Computed values

- Ir₅Tl (#65): PET-OMat-S (machine-learned potential) (remark: without LO-TO splitting) ω_max(Γ) 177 cm-1
- Co₂CuAl₅ (#6): MACE-MPA-0 (machine-learned potential) (remark: without LO-TO splitting) ω_max(Γ) 426 cm-1
- K₂AlGaTe₄ (#121): GGA-PBEsol (remark: without LO-TO splitting) ω_max(Γ) 310 cm-1
- MgSc₂Pd₃ (#123), uniaxially strained by +1.2% along [110]: GGA-PBEsol (remark: without LO-TO splitting) ω_max(Γ) 285 cm-1
- TiSnPtS₆ (#146), at a pressure of 2 GPa: rVV10 (remark: without LO-TO splitting) ω_max(Γ) 319 cm-1
- Fe₂GaC (#12): GGA-PBEsol (remark: not the ground state; doubtful: it relaxed to a cell whose proportions differ from the given one's by over 8%; without LO-TO splitting) ω_max(Γ) 656 cm-1
- CdPt5P (P4/mmm): GGA-PBEsol (remark: without LO-TO splitting) ω_max(Γ) 336 cm-1
- CdIn₄Sb₄S (#160): r2SCAN meta-GGA (remark: without LO-TO splitting) ω_max(Γ) 293 cm-1
- HfCu (P4/nmm): GGA-PBEsol (remark: without LO-TO splitting) ω_max(Γ) 180 cm-1
- PdGe (#198), at a pressure of 15 GPa: GGA-PBEsol (remark: without LO-TO splitting) ω_max(Γ) 228 cm-1
- HfAg (#51): PET-OMAD-S (machine-learned potential) (remark: without LO-TO splitting) ω_max(Γ) 160 cm-1
- AgAl₂S₃I (#8): MACE-MPA-0+D3(BJ) (machine-learned potential) (remark: without LO-TO splitting) ω_max(Γ) 454 cm-1
- Au₄SnSiS₆ (#8): SevenNet-0+D3(BJ) (machine-learned potential) (remark: without LO-TO splitting) ω_max(Γ) 462 cm-1
- HgZnS2 (P3m1): PET-OMAD-S (machine-learned potential) (remark: without LO-TO splitting) ω_max(Γ) 324 cm-1
- Rb₃K₃OSe₂ (#42), lattice parameters set to Rb₃K₃OTe₂ values: r2SCAN meta-GGA (remark: without LO-TO splitting) ω_max(Γ) 324 cm-1
- Pb₄SSe₂Te (#160), at a pressure of 4 GPa: GGA-PBEsol (remark: without LO-TO splitting) ω_max(Γ) 213 cm-1
- Y₂ZrP₃ (#139): r2SCAN meta-GGA (remark: without LO-TO splitting) ω_max(Γ) 334 cm-1
- CsAlSi (#194): GGA-PBEsol (remark: without LO-TO splitting) ω_max(Γ) 435 cm-1
- Sr₆Ca₂N₄Se (#160), (0001)-plane biaxial strain: +1.6%: r2SCAN meta-GGA (remark: without LO-TO splitting) ω_max(Γ) 426 cm-1
- Sn₄Si₃C (#156): r2SCAN meta-GGA (remark: without LO-TO splitting) ω_max(Γ) 543 cm-1
- Mn₂FeZn (#123): BEEF-vdW (remark: without LO-TO splitting) ω_max(Γ) 309 cm-1
- TiHfSb (#139): HSE03 (remark: without LO-TO splitting) ω_max(Γ) 226 cm-1
- VAg₃Cu₂ (#123): GGA-PBEsol (remark: not the ground state; doubtful; without LO-TO splitting) ω_max(Γ) 234 cm-1
- Rb₂YScSe₄ (#10), uniaxially strained by -1.2% along [001]: r2SCAN meta-GGA (remark: without LO-TO splitting) ω_max(Γ) 245 cm-1